{"formula": "otherwise H-covered Si(110)", "case": "reaction SiH3Cl(g) → SiH3* + Cl* (dissociative adsorption) at two bonded surface atoms (bare Si and bare Si), 1.25 nm² cell", "xc": "rev-vdW-DF2//r²SCAN+rVV10", "remark": "not checked against measurements", "precursor-state adsorption energy before reaction (negative = bound) [eV]": -0.39, "energy of the product relative to the separated reactants [eV]": -2.21}
{"formula": "hydroxylated α-Al2O3(0001), with 15.3 bridging OH per nm²", "case": "reaction OH* + aniline → NHPh* + H2O (surface group's replacement), 1.37 nm² cell", "xc": "ωB97M-V//r²SCAN+rVV10", "remark": "not checked against measurements", "precursor-state adsorption energy before reaction (negative = bound) [eV]": -0.73, "overall reaction energy at the best site found, separated reactants to separated products [eV]": 0.67}
{"formula": "clean Ge(001)-2×1, strained by −1.5% in its plane", "case": "reaction Si2H6(g) → SiH3* + SiH3* (dissociative adsorption; the two halves go to the two atoms of one dimer) at whichever two nearby dimer atoms give the lowest path (bare Ge and bare Ge), 2.48 nm² cell", "xc": "r²SCAN+rVV10", "remark": "not checked against measurements", "precursor-state adsorption energy before reaction (negative = bound) [eV]": -0.53, "energy of the product relative to the separated reactants [eV]": -1.96}
{"formula": "α-cristobalite SiO2(101) with 2.4 OSiMe3 and 2.4 OH per nm²", "case": "reaction O-H* + HfCl4 → O-HfCl3* + HCl (first ligand exchange), 1.63 nm² cell", "xc": "ωB97M-V//r²SCAN+rVV10", "remark": "not checked against measurements", "precursor-state adsorption energy before reaction (negative = bound) [eV]": -1.13, "energy of the separated products relative to the separated reactants [eV]": -0.28, "pre-desorption reaction energy, from separated reactants to adsorbed products [eV]": -0.71, "desorption energy of the gaseous product [eV]": 0.44}